Compound, Symmetry, Functional, Mean distance from the Hg site to its 3 nearest neighbours [Å]
monoclinic HgPbSn2S3Se, Pm, DFT (PBEsol), 2.686